Relaxed structures from a DFT study of interstitial F in a stack of amorphous HfO2 and amorphous SiO2 between TiN(001) electrodes with 1.7 more O per nm²

They can include metastable forms and reference structures, such as a clean host or a free molecule. Learned potentials proposed many of the starting structures, and made any amorphous part.

A periodic cell (FHf35N65O122Si24Ti65), relaxed in r2SCAN:
312
Lattice="10.79 0 0 0 10.79 0 -0.2897 2.055 31.5144" pbc="T T T"
N 6.374 0.284 0.027
N 3.936 1.939 0.005
N 5.534 4.42 -0.001
N 9.687 5.273 0.023
N 7.18 6.882 0.043
N 4.687 8.55 0.039
Ti 4.304 10.63 0.049
Ti 5.958 2.33 0.137
N 8.047 2.741 0.055
Ti 3.489 4.022 0.09
Ti 1.002 5.696 0.08
Ti 5.123 6.491 0.122
Ti 2.651 8.15 0.118
N 8.441 0.674 2.04
Ti 10.518 1.068 1.983
N 1.813 1.51 2.01
N 10.12 3.176 2.012
Ti 1.38 3.55 2.044
N 0.146 9.796 2.016
Ti 6.412 0.257 2.118
Ti 3.886 1.927 2.091
N 5.975 2.339 2.105
Ti 8.075 2.737 2.08
N 3.488 4.01 2.07
Ti 5.604 4.437 2.139
N 7.627 4.83 2.077
Ti 9.656 5.274 2.089
N 0.973 5.682 2.051
Ti 3.06 6.082 2.092
N 5.144 6.501 2.105
Ti 7.233 6.914 2.099
N 9.275 7.333 2.057
Ti 0.515 7.772 2.094
N 2.632 8.16 2.093
Ti 4.742 8.583 2.137
N 6.801 8.98 2.076
Ti 8.861 9.393 2.077
Ti 2.198 10.244 2.08
N 4.31 10.644 2.092
N 10.415 0.928 3.945
N 1.493 3.746 4.026
Ti 1.877 1.476 4.073
Ti 10.07 3.224 4.059
N 3.871 1.927 4.245
Ti 5.97 2.327 4.204
N 8.067 2.757 4.237
Ti 3.463 4.01 4.198
N 5.556 4.418 4.227
N 9.698 5.237 4.22
Ti 0.986 5.686 4.188
N 3.065 6.096 4.232
Ti 5.148 6.501 4.203
N 7.216 6.908 4.236
Ti 9.274 7.304 4.236
N 0.565 7.752 4.203
Ti 2.645 8.177 4.207
N 4.729 8.574 4.235
Ti 6.798 8.997 4.224
N 8.865 9.388 4.207
Ti 0.146 9.817 4.234
N 2.215 10.257 4.244
Ti 4.296 10.653 4.239
N 6.393 11.052 4.232
Ti 8.47 0.689 4.27
Ti 7.646 4.822 4.269
F 0.527 2.297 5.293
N 3.442 4.006 6.325
Ti 5.535 4.433 6.316
Ti 9.686 5.252 6.339
N 5.144 6.496 6.324
Ti 0.564 7.754 6.339
N 2.658 8.158 6.344
Ti 4.745 8.553 6.321
Ti 8.892 9.418 6.333
N 8.481 0.689 6.384
Ti 3.892 1.95 6.447
N 5.962 2.339 6.353
Ti 8.016 2.756 6.409
N 7.613 4.836 6.374
N 0.981 5.668 6.353
Ti 3.075 6.084 6.392
Ti 7.205 6.923 6.392
N 9.287 7.324 6.38
N 6.815 8.986 6.386
N 0.156 9.827 6.384
Ti 2.226 10.213 6.396
N 4.322 10.639 6.377
Ti 6.417 11.033 6.355
Ti 1.384 3.663 6.458
Ti 10.518 1.029 6.59
N 1.939 1.401 6.636
N 9.967 3.269 6.655
Ti 3.466 4.021 8.395
N 5.527 4.429 8.378
N 9.689 5.28 8.449
Ti 5.168 6.516 8.403
Ti 2.687 8.169 8.437
N 4.773 8.576 8.403
N 8.89 9.387 8.427
Ti 4.39 10.58 8.392
Ti 8.406 0.644 8.476
Ti 5.938 2.353 8.45
N 1.364 3.641 8.473
Ti 7.588 4.803 8.465
Ti 0.917 5.75 8.466
N 3.078 6.093 8.542
Ti 9.321 7.322 8.483
N 0.581 7.749 8.466
Ti 6.839 9.025 8.538
Ti 0.139 9.717 8.499
N 6.377 11.047 8.489
N 10.536 1.102 8.613
Ti 1.807 1.505 8.552
N 3.881 1.92 8.584
Ti 10.093 3.297 8.561
N 7.222 6.91 8.556
N 8.012 2.755 8.654
N 2.282 10.225 8.761
O 8.518 0.687 10.522
O 5.844 2.494 10.5
O 7.578 4.777 10.524
O 5.194 6.456 10.537
O 2.92 8.079 10.461
O 0.205 9.893 10.519
O 3.146 4.03 10.581
O 1.018 5.817 10.59
O 9.232 7.124 10.555
O 7.14 8.911 10.624
O 1.674 1.939 10.664
Hf 3.881 2.114 10.736
O 10.091 3.052 10.748
Hf 3.266 6.116 10.7
Hf 7.18 6.802 10.749
Hf 7.78 2.777 10.952
Hf 10.594 0.999 11.135
Hf 2.167 9.789 11.083
O 3.965 10.849 11.265
Hf 1.049 3.953 11.441
Hf 10.482 7.071 12.051
Hf 7.903 10.141 12.053
O 1.39 8.178 12.409
O 6.811 1.141 12.501
O 1.316 11.095 12.537
O 2.617 5.493 12.637
O 10.488 5.051 12.652
O 9.432 1.091 12.758
O 3.87 2.16 12.783
O 9.372 8.811 12.763
O 7.976 3.477 12.875
O 7.152 6.666 12.859
O 6.106 9.512 12.962
O 5.09 4.485 13.186
Hf 4.923 11.187 13.227
O 1.391 3.157 13.486
Hf 6.85 4.844 13.837
O 4.169 7.688 13.837
Hf 2.313 7.165 13.864
Hf 3.387 3.92 14.007
Hf 8.042 1.753 14.12
O 10.509 6.986 14.205
Hf 6.121 7.912 14.196
Hf 1.836 1.056 14.338
O 3.351 10.377 14.305
O 8.216 10.407 14.424
Hf 10.649 4.725 14.637
Hf 9.817 8.989 14.775
O 0.21 10.727 15.03
O 5.953 11.641 14.966
O 3.512 2.1 15.127
O 9.671 2.938 15.078
O 1.807 5.483 15.057
O 6.768 3.244 15.202
O 6.073 6.169 15.251
O 1.746 8.385 15.407
O 8.557 5.197 15.497
O 8.001 8.123 15.488
O 5.517 9.089 15.799
O 4.208 4.267 15.852
Hf 3.531 9.22 16.143
O 1.26 2.038 16.24
O 8.187 1.461 16.264
Hf 5.112 2.299 16.295
Hf 7.129 10.322 16.28
O 3.485 7.047 16.534
Hf 10.245 1.129 16.576
O 10.324 7.904 16.708
Hf 8.213 3.514 16.79
O -0.044 5.323 16.758
Hf 1.407 6.817 16.828
Hf 5.012 5.742 16.89
Hf 8.63 6.726 16.912
O 9.184 10.108 16.947
O 3.123 10.897 16.98
O 6.227 3.919 17.543
O 6.082 11.604 17.55
O 6.733 6.787 17.726
O 9.873 2.789 17.756
Hf 2.232 1.603 18.001
O 4.093 2.568 18.136
O 0.502 11.083 18.135
O 1.486 8.479 18.189
O 6.991 9.36 18.171
O 8.672 4.985 18.277
Hf 10.313 9.228 18.407
O 4.137 9.006 18.526
Hf 0.064 4.316 18.61
O 1.605 5.806 18.642
O 4.474 6.244 18.782
O 9.144 7.479 18.994
O 1.494 3.134 19.095
Hf 5.743 7.962 19.076
O 7.531 2.147 19.208
Hf 5.811 3.098 19.341
Hf 7.032 11.015 19.349
Hf 2.525 9.196 19.728
O 9.005 10.346 19.92
O 2.716 11.337 19.881
Hf 2.945 5.752 20.125
Hf 8.411 5.953 20.132
O 5.322 12.024 20.152
O 0.455 9.309 20.388
O 7.035 4.346 20.572
O 4.578 4.509 20.645
O 10.157 4.81 20.556
O 6.31 6.704 20.642
O 6.297 9.402 20.618
O 3.073 7.606 20.712
Si 3.913 11.72 20.899
Si 10.013 10.043 21.182
Si 5.882 5.263 21.295
O 1.725 5.148 21.587
O 4.126 10.27 21.636
O 3.732 2.163 21.925
O 10.572 11.337 21.931
Si 0.294 4.555 21.961
Si 5.674 9.835 22.041
O 8.414 6.246 22.053
O 0.377 2.981 22.281
O 9.289 9.075 22.265
O 6.517 11.15 22.5
O 5.753 5.222 22.886
Si 0.44 1.557 22.998
O 5.639 8.751 23.221
O 10.37 5.191 23.266
O 1.971 11.909 23.334
Si 3.359 1.912 23.512
O 6.559 2.812 23.498
Si 8.929 5.896 23.53
O 0.643 8.477 23.597
Si 9.815 8.656 23.755
Si 6.218 12.058 23.835
O 3.186 9.21 24.016
Si 6.411 4.327 24.085
O 4.616 11.872 24.123
O 7.879 4.958 24.348
O 9.128 7.305 24.291
O 3.189 3.217 24.442
O 10.485 12.225 24.422
Si 4.612 8.576 24.462
Si 1.756 8.897 24.703
O 4.332 7.017 24.785
O 9.535 9.826 24.824
O 7.088 11.48 25.022
O 5.41 4.281 25.359
O 1.237 10.227 25.44
Si -0.227 10.932 25.424
Si 3.858 3.937 25.755
O 1.959 7.676 25.752
O 5.136 9.211 25.855
Si 3.293 6.804 26.038
O 2.97 5.25 26.062
Si 7.162 11.592 26.645
O 7.877 2.225 26.91
O 10.243 11.369 26.908
O 3.772 3.134 27.137
O 7.87 10.221 27.127
O 5.63 11.745 27.165
O 4.005 7.387 27.381
Si 4.919 8.74 27.421
O 8.21 4.823 27.544
O 8.667 7.512 27.574
O 1.703 12.46 27.593
O 10.178 3.025 27.806
Si 8.575 3.28 27.934
Si 0.124 12.382 27.986
O 6.319 8.487 28.138
Si 7.909 8.895 28.087
Si 2.829 2.562 28.342
O 4.162 9.91 28.268
Si 8.533 6.134 28.486
Si 5.001 11.292 28.587
O 3.926 12.404 29.184
O 8.055 2.919 29.417
O 2.085 3.529 29.369
O 9.793 5.651 29.4
O 8.672 9.296 29.445
O -0.076 11.784 29.448
O 7.33 6.507 29.513
O 6.238 11.069 29.556
Ti 8.145 2.764 31.233
Ti 9.863 5.289 31.237
Ti 1.623 3.562 31.251
Ti 7.297 6.843 31.32
Ti 8.938 9.342 31.263
Ti -0.146 11.842 31.279
N 10.249 3.164 31.424
N 1.146 5.67 31.445
Ti 6.489 11.066 31.417
N 2.77 8.139 31.454
N 0.272 9.775 31.502
N 8.561 11.467 31.511
N 1.953 12.271 31.505

A periodic cell (FHf35N65O122Si24Ti65), relaxed in r2SCAN:
312
Lattice="10.79 0 0 0 10.79 0 -0.2897 2.055 31.5144" pbc="T T T"
N 6.37 0.289 0.006
N 3.915 1.943 0.01
N 8.025 2.739 0.025
N 9.683 5.299 0.016
N 7.175 6.889 0.022
N 4.673 8.551 0.013
N 8.848 9.414 -0.003
Ti 4.287 10.624 0.038
Ti 5.961 2.331 0.113
Ti 3.466 4.019 0.099
Ti 0.983 5.693 0.085
Ti 5.112 6.499 0.102
Ti 2.636 8.133 0.101
N 8.461 0.682 2.042
Ti 10.537 1.091 2.028
N 1.802 1.514 2.038
N 10.118 3.176 1.957
N 7.616 4.836 2.04
N 0.14 9.822 2.033
Ti 6.396 0.266 2.097
Ti 3.849 1.901 2.086
N 5.956 2.337 2.063
Ti 8.071 2.746 2.063
Ti 1.381 3.542 2.075
N 3.47 4.004 2.069
Ti 5.586 4.424 2.117
Ti 9.656 5.268 2.068
N 0.966 5.671 2.058
Ti 3.042 6.085 2.083
N 5.128 6.502 2.078
Ti 7.23 6.914 2.078
N 9.27 7.341 2.052
Ti 0.507 7.774 2.095
N 2.622 8.166 2.078
Ti 4.726 8.596 2.11
N 6.792 8.987 2.053
Ti 8.861 9.416 2.064
Ti 2.195 10.271 2.073
N 4.298 10.644 2.08
Ti 10.12 3.172 3.98
Ti 5.929 2.314 4.128
Ti 8.468 0.683 4.231
N 10.521 1.118 4.212
N 3.859 1.928 4.218
N 8.05 2.76 4.163
N 1.374 3.588 4.198
Ti 3.444 4.02 4.16
N 5.541 4.42 4.185
Ti 7.645 4.842 4.198
N 9.69 5.243 4.2
Ti 0.965 5.663 4.181
N 3.048 6.086 4.214
Ti 5.132 6.508 4.177
N 7.207 6.912 4.209
Ti 9.261 7.327 4.214
N 0.558 7.751 4.189
Ti 2.643 8.147 4.195
N 4.716 8.571 4.207
Ti 6.78 8.996 4.189
N 8.863 9.403 4.183
Ti 0.162 9.838 4.193
N 2.211 10.238 4.223
Ti 4.273 10.635 4.202
N 6.37 11.047 4.2
Ti 1.787 1.524 4.272
Ti 7.806 2.73 6.153
F 10.186 3.2 6.164
N 8.445 0.675 6.316
N 1.768 1.533 6.348
N 5.919 2.324 6.314
Ti 1.543 3.641 6.295
N 3.476 4.015 6.286
Ti 5.503 4.436 6.277
N 7.613 4.842 6.299
Ti 9.655 5.416 6.301
N 0.962 5.671 6.313
N 5.133 6.497 6.297
Ti 0.574 7.782 6.301
N 2.65 8.162 6.314
Ti 4.732 8.563 6.302
Ti 8.86 9.356 6.296
N 0.145 9.805 6.343
N 4.297 10.631 6.335
Ti 6.386 11.017 6.317
Ti 10.52 0.931 6.36
Ti 3.899 1.925 6.389
Ti 3.068 6.094 6.368
Ti 7.181 6.913 6.354
N 9.273 7.336 6.355
N 6.794 8.976 6.368
Ti 2.219 10.228 6.378
N 8.589 2.91 7.916
Ti 8.439 0.61 8.428
Ti 1.721 1.558 8.39
N 1.321 3.622 8.385
Ti 3.464 4.028 8.364
N 5.527 4.397 8.354
Ti 7.625 4.676 8.445
N 9.723 5.239 8.393
Ti 0.918 5.705 8.405
Ti 5.168 6.507 8.378
N 0.573 7.749 8.43
Ti 2.669 8.164 8.399
N 4.765 8.567 8.389
N 8.874 9.41 8.411
Ti 4.349 10.56 8.351
N 3.818 1.909 8.532
Ti 5.842 2.313 8.469
N 3.069 6.088 8.513
N 7.232 6.854 8.533
Ti 9.319 7.347 8.475
Ti 6.808 9.037 8.54
Ti 0.156 9.755 8.468
N 6.347 11.033 8.453
N 10.521 1.145 8.562
N 2.253 10.23 8.702
Ti 10.216 3.292 8.882
N 7.86 2.64 9.038
O 2.905 8.073 10.431
O 5.736 2.47 10.536
O 3.123 4.024 10.543
O 5.181 6.445 10.517
O 9.226 7.105 10.541
O 0.2 9.906 10.492
O 1.626 1.952 10.64
O 7.541 4.748 10.577
O 1.006 5.795 10.593
O 7.123 8.882 10.619
O 8.531 11.408 10.557
Hf 3.773 2.065 10.693
Hf 3.251 6.111 10.655
Hf 7.172 6.744 10.729
O 10.121 3.082 10.822
Hf 2.15 9.773 11.049
Hf 7.646 2.722 11.103
Hf 10.579 0.986 11.169
O 3.935 10.829 11.271
Hf 1.119 3.972 11.53
Hf 10.468 7.051 12.044
Hf 7.888 10.106 12.047
O 1.377 8.159 12.381
O 6.812 1.164 12.519
O 1.308 11.083 12.532
O 2.621 5.445 12.623
O 10.506 5.051 12.696
O 9.435 1.131 12.793
O 3.783 2.156 12.759
O 9.365 8.804 12.758
O 7.133 6.651 12.869
O 8.009 3.489 12.972
O 6.073 9.532 12.967
O 5.127 4.429 13.248
Hf 4.897 11.22 13.234
O 1.373 3.156 13.554
Hf 2.283 7.15 13.848
O 4.15 7.642 13.806
Hf 6.877 4.852 13.91
Hf 3.401 3.919 14.04
Hf 8.049 1.74 14.176
O 10.524 7 14.212
Hf 6.081 7.906 14.166
Hf 1.843 1.048 14.332
O 3.357 10.369 14.313
O 8.221 10.395 14.425
Hf -0.132 4.671 14.676
Hf 9.824 8.972 14.783
O 0.23 10.716 15.031
O 5.97 11.631 14.966
O 3.552 2.08 15.11
O 9.681 2.894 15.14
O 1.822 5.476 15.052
O 6.782 3.225 15.278
O 6.07 6.188 15.282
O 1.76 8.371 15.402
O 8.561 5.165 15.546
O 8.003 8.117 15.496
O 5.506 9.067 15.796
O 4.199 4.257 15.893
O 1.287 2.028 16.242
Hf 3.528 9.216 16.166
O 8.195 1.417 16.315
Hf 5.118 2.279 16.313
Hf 7.136 10.28 16.267
Hf 10.266 1.116 16.58
O 3.487 7.048 16.559
O 10.332 7.862 16.722
O 0.004 5.272 16.765
Hf 1.419 6.799 16.829
Hf 8.193 3.456 16.901
Hf 5.012 5.746 16.914
Hf 8.618 6.712 16.917
O 9.222 10.075 16.923
O 3.147 10.908 16.991
O 6.061 11.556 17.532
O 6.206 3.964 17.579
O 9.905 2.763 17.8
O 6.742 6.789 17.75
Hf 2.234 1.599 18.015
O 0.525 11.076 18.143
O 4.105 2.565 18.159
O 1.502 8.486 18.176
O 7.024 9.361 18.175
O 8.703 4.981 18.307
Hf 10.322 9.209 18.404
O 4.154 9.01 18.531
Hf 0.086 4.309 18.629
O 1.612 5.821 18.664
O 4.485 6.26 18.808
O 9.15 7.487 19.014
O 7.516 2.205 19.084
O 1.529 3.14 19.113
Hf 5.764 7.975 19.092
Hf 7.048 11.044 19.314
Hf 5.78 3.141 19.362
Hf 2.531 9.211 19.718
O 9.02 10.383 19.907
O 2.749 11.341 19.887
Hf 2.95 5.781 20.148
Hf 8.433 5.959 20.152
O 5.364 12.046 20.159
O 0.461 9.321 20.382
O 7.043 4.357 20.591
O 10.181 4.817 20.577
O 6.331 9.432 20.608
O 4.586 4.542 20.676
O 6.331 6.724 20.663
O 3.07 7.637 20.726
Si 3.948 11.728 20.9
Si 10.021 10.065 21.172
Si 5.901 5.286 21.32
O 1.744 5.171 21.615
O 4.168 10.288 21.642
O 3.759 2.178 21.916
O 10.586 11.352 21.931
Si 0.316 4.566 21.983
Si 5.718 9.855 22.039
O 8.433 6.244 22.073
O 0.412 2.991 22.291
O 9.295 9.093 22.252
O 6.556 11.171 22.501
O 5.778 5.243 22.909
Si 0.465 1.563 23.001
O 5.67 8.765 23.214
O 10.388 5.193 23.291
O 1.999 11.91 23.321
Si 3.382 1.922 23.503
O 6.587 2.831 23.504
Si 8.951 5.906 23.551
O 0.659 8.502 23.571
Si 9.831 8.676 23.741
Si 6.246 12.075 23.834
O 3.206 9.221 23.996
Si 6.435 4.341 24.104
O 4.642 11.888 24.113
O 9.154 7.325 24.29
O 3.207 3.227 24.428
O 7.9 4.975 24.374
Si 4.632 8.588 24.446
O 10.517 12.237 24.429
Si 1.774 8.91 24.681
O 4.35 7.029 24.766
O 9.554 9.844 24.811
O 7.111 11.492 25.02
O 5.425 4.284 25.369
O 1.258 10.233 25.432
Si -0.206 10.939 25.426
Si 3.868 3.944 25.747
O 1.97 7.679 25.719
O 5.149 9.223 25.84
O 2.985 5.26 26.046
Si 3.306 6.814 26.016
Si 7.178 11.599 26.644
O 7.893 2.228 26.913
O 10.257 11.359 26.913
O 3.766 3.135 27.123
O 7.879 10.22 27.114
O 5.642 11.756 27.154
O 4.011 7.399 27.36
Si 4.929 8.749 27.404
O 8.228 4.824 27.549
O 8.685 7.512 27.574
O 1.709 12.443 27.599
O 10.198 3.022 27.797
Si 8.597 3.283 27.936
Si 0.128 12.373 27.999
O 6.329 8.488 28.118
Si 7.92 8.893 28.073
Si 2.832 2.557 28.328
O 4.171 9.919 28.251
Si 8.555 6.134 28.495
Si 5.009 11.3 28.574
O 3.933 12.411 29.172
O 2.084 3.533 29.35
O 8.086 2.909 29.418
O 9.8 5.651 29.419
O 8.677 9.31 29.43
O 7.335 6.518 29.502
O 6.245 11.074 29.541
O -0.079 11.796 29.464
Ti 8.142 2.773 31.234
Ti 1.591 3.589 31.201
Ti 8.94 9.355 31.241
Ti 9.872 5.268 31.277
Ti 7.288 6.852 31.304
Ti -0.139 11.873 31.31
N 10.268 3.172 31.442
N 1.14 5.647 31.448
Ti 6.489 11.072 31.401
N 5.231 6.479 31.495
N 2.755 8.138 31.451
N 0.268 9.774 31.491
N 1.941 12.284 31.509
